oxygen vacancy with incorporated nitrogen near the interface between amorphous Al2O3 and the amorphous InGa3Zn2O8 beneath it, 2.6 Å from interface 1 on the amorphous InGa3Zn2O8 side | TASK (remark: one site in one model; the same calculation in HSE06 missed its lab check) | (+1/-1) charge transition level above the VBM of amorphous InGa3Zn2O8: 1.31 eV
an O vacancy with added 2 H near the interface of amorphous HfO2 on amorphous InGa3Zn2O8, 1.4 Å into the amorphous InGa3Zn2O8 from interface 1 | r²SCAN (remark: one site in one model; one charge is only metastable; the glass itself may hold the carrier; the passivant doesn't stay bonded at the defect; includes a wider rearrangement of the stack; the same calculation in HSE06 missed its lab check) | (+4/+2) charge transition level above the VBM of amorphous InGa3Zn2O8: 2.28 eV